r2SCAN meta-GGA run on TiRuRhZn (space group P4mm) finished: reflectance (450 nm) = 56 %, reflectance (550 nm) = 53 %, reflectance (633 nm) = 54 %, reflectance (650 nm) = 54 %
r2SCAN meta-GGA run on NiCo8S8 (space group Fm-3m) finished: quadrupole coupling size (Co) = 31.0 MHz, highest NQR line (Co) = 6.62 MHz
r²SCAN+U+rVV10 run on KAgVBr6 (space group C2) finished: nearest neighbours (V–Br) = 2.45 Å, nearest neighbours (Ag–Br) = 2.61 Å, nearest neighbours (K–Br) = 3.20 Å
r2SCAN meta-GGA run on Mg2ZrRh4Ge (space group P4/mmm) finished: elastic constant (C11) = 261 GPa, elastic constant (C12) = 108 GPa, elastic constant (C13) = 145 GPa, elastic constant (C33) = 220 GPa, elastic constant (C44) = 74.8 GPa, elastic constant (C66) = 94.5 GPa
r2SCAN meta-GGA run on MgPd5Au6 (space group Immm) finished: nearest neighbours (Pd–Au) = 2.80 Å, nearest neighbours (Mg–Pd) = 2.83 Å
r2SCAN meta-GGA run on Ca8Mg2Ir (space group C2/m) finished: field gradient Vzz (Mg) = -0.47 ×10²¹ V/m², field gradient's asymmetry (Mg) = 0.88, quadrupole coupling size (Mg) = 2.24 MHz, highest NQR line (Mg) = 0.605 MHz
r2SCAN meta-GGA run on La9Ru2Ir4 (space group P-3c1) finished: mean Bader basin volume (La) = 27.0 Å³, mean Bader basin volume (Ru) = 32.0 Å³, mean Bader basin volume (Ir) = 33.8 Å³
r²SCAN+U run on LiAgMnCl6 (space group P-31c) finished: quadrupole coupling size (Cl) = 38.4 MHz, highest NQR line (Cl) = 19.8 MHz
r²SCAN+rVV10 shifted to the HSE06 gap run on Cs4Rb2BiSb (space group P-6m2) finished: refractive index at long wavelengths = 2.66, electronic permittivity = 7.07, refractive index at 589 nm = 1.89, birefringence at long wavelengths = 0.091, birefringence at 589 nm = 0.797, onset of direct absorption at 1 per μm = 0.87 eV
r²SCAN+rVV10 shifted to the HSE06 gap run on K3Pm2AcSe6 (space group C2/m) (remark: 4f levels left out) finished: onset of direct absorption at 1 per μm = 3.31 eV, theoretical onset above band gap = 0.45 eV, onset of direct absorption at 10 per μm = 3.48 eV, direct absorption at 589 nm = 0.00 per μm, efficiency of an ideal solar cell 0.5 μm thick by direct absorption = 1.9 %
r²SCAN+rVV10 run on Y4SiPTe2 (space group P2/m) finished: formation energy = -1.6 eV/atom
r²SCAN+U run on Sr4Mn3O10 (space group I4/mmm) finished: theoretical band gap = 0.8 eV
r2SCAN meta-GGA run on Ta3Mn4Ga (space group P4/mmm) finished: shear modulus = 93.7 GPa, Young's modulus = 239 GPa, Poisson ratio = 0.27, density = 11.9 g/cm³, hydrostatic bulk modulus = 173 GPa, universal anisotropy index = 0.17
r²SCAN+U run on Rb3WF6 (space group P4/mnc) finished: site moments (W) = 1.51 μB
r2SCAN meta-GGA run on LaHfIr2Al (space group I-4m2) finished: states at the Fermi level per eV per atom of its element (La 5d) = 0.73, states at the Fermi level per eV per atom of its element (La 4f) = 0.091, states at the Fermi level per eV per atom of its element (Hf 5d) = 0.64, states at the Fermi level per eV per atom of its element (Ir 5d) = 0.35, states at the Fermi level per eV per atom of its element (Al 3p) = 0.56
r2SCAN meta-GGA run on B2 RhGa finished: reflectance (450 nm) = 48 %, reflectance (550 nm) = 47 %, reflectance (633 nm) = 42 %, reflectance (650 nm) = 42 %
r2SCAN meta-GGA run on La2AlGe3 (space group Pmm2) finished: resistivity times mean free path along worst axis = 27.1 ×10⁻¹⁶ Ω m²
r²SCAN+rVV10 run on Tl(H2)(SH) (space group Pmc2_1) finished: hole mass (along a) = 0.61 m_e, hole mass (along c) = 0.93 m_e, hole mass (along b) = 3.0 m_e
r²SCAN+rVV10 run on C40H26K2O8 (space group C2/c) finished: formation energy = -0.3 eV/atom
r2SCAN meta-GGA run on NaCuHfTe2S (space group Cmcm) finished: band centre from the valence band top (filled shells, Te 5p) = -2.98 eV, electrons per atom (filled shells, S 3p) = 4.9, band centre from the valence band top (filled shells, S 3p) = -4.33 eV
r2SCAN meta-GGA run on Ti4Rh5Al (space group P4/mmm) finished: elastic constant (C11) = 293 GPa, elastic constant (C12) = 144 GPa, elastic constant (C13) = 177 GPa, elastic constant (C33) = 273 GPa, elastic constant (C44) = 68.9 GPa, elastic constant (C66) = 66.4 GPa
r2SCAN meta-GGA run on Hf4NbSn3 (space group I4/mcm) finished: states at Fermi level with spin-orbit coupling = 0.68 per eV per atom
r2SCAN meta-GGA run on CaZrO3 (space group Cmcm) finished: electron mass (along a) = 0.53 m_e, electron mass (along b) = 1.0 m_e, electron mass (along c) = 1.4 m_e
r²SCAN+rVV10 run on α-ZrI2 (space group P21/m) finished: mean Bader basin volume (Zr) = 17.4 Å³, mean Bader basin volume (I) = 39.6 Å³